Calculated properties

Within r²SCAN, Re₃FePdNi₃ in P4mm, tetragonal is found to have a density of states within about 0.2 eV of the Fermi level of 0.901 states/eV per atom, a spin polarisation near the Fermi level of -12.43 % and a largest spin moment on one atom of 3.105 μB.

Cd₅SSe₄ in I4/m, tetragonal was studied in PBEsol, where its density of states within about 0.2 eV of the Fermi level equals 0.297 states/eV per atom.

ZrTaNb₆ in Amm2, orthorhombic was studied in r²SCAN, where its density of states within about 0.2 eV of the Fermi level equals 1.430 states/eV per atom.

Nb₆MnMg in Pm3̄, cubic was studied in rMS-RPBEl (remark: doubtful), where its density of states within about 0.2 eV of the Fermi level equals 0.633 states/eV per atom.

Within LDA, RhCu₂Al₃ in P3̄m1, trigonal is found to have a density of states within about 0.2 eV of the Fermi level of 0.221 states/eV per atom.

Within HSEsol, Sc₂Ir₃PdSi₄ in P4̄m2, tetragonal (fixed La₂Ir₃PdSi₄ cell) is found to have a density of states within about 0.2 eV of the Fermi level of 0.375 states/eV per atom.

Within GAM, Ta₅Se₄ in I4/m, tetragonal is found to have a density of states within about 0.2 eV of the Fermi level of 0.560 states/eV per atom.

Ba2LaCoO6 in Fm-3m (+1% biaxial strain in the (001) plane) was studied in PBEsol, where its density of states within about 0.2 eV of the Fermi level equals 0.545 states/eV per atom, its spin polarisation near the Fermi level equals -99.14 %, its largest spin moment on one atom equals 1.372 μB, its energy relative to the unstrained cell equals 2.378 meV/atom and its mean in-plane stress, positive in tension equals 2.757 GPa.

Within PBEsol, Y₂Pt₃PdGa₂ in P3m1, trigonal is found to have a density of states within about 0.2 eV of the Fermi level of 0.500 states/eV per atom, a shear modulus (Hill average) of 46.76 GPa, a Young's modulus (Hill average) of 126.1 GPa, an elastic constant C11 of 209.9 GPa, an elastic constant C12 of 133.5 GPa and an elastic constant C13 of 93.05 GPa.

TiCo₂ in Cmmm, orthorhombic was studied in r²SCAN (remark: doubtful), where its density of states within about 0.2 eV of the Fermi level equals 0.738 states/eV per atom, its spin polarisation near the Fermi level equals -60.87 % and its largest spin moment on one atom equals 1.049 μB.

MoPtSe₃Te in Cm, monoclinic was studied in SCAN+rVV10, where its density of states within about 0.2 eV of the Fermi level equals 0.699 states/eV per atom.

AlCrNi₂C in P4/mmm, tetragonal was studied in r²SCAN, where its density of states within about 0.2 eV of the Fermi level equals 0.398 states/eV per atom, its spin polarisation near the Fermi level equals -22.45 % and its largest spin moment on one atom equals 1.427 μB.

Within WC, MoPt4 in I4/m is found to have a density of states within about 0.2 eV of the Fermi level of 0.930 states/eV per atom.

InRhCo2C in P4/mmm (on the lattice of MgRhCo2C) was studied in LDA, where its density of states within about 0.2 eV of the Fermi level equals 0.454 states/eV per atom and its largest spin moment on one atom equals 0.000 μB.

Within r²SCAN, CrP₂Se₆ in R3, rhombohedral ((0001)-plane biaxial strain: +3%) is found to have a density of states within about 0.2 eV of the Fermi level of 0.502 states/eV per atom, a spin polarisation near the Fermi level of 90.55 % and a largest spin moment on one atom of 2.943 μB.

CuVAl in I4mm was studied in r²SCAN, where its density of states within about 0.2 eV of the Fermi level equals 0.526 states/eV per atom and its mean Fermi velocity equals 3.465 10⁵ m/s.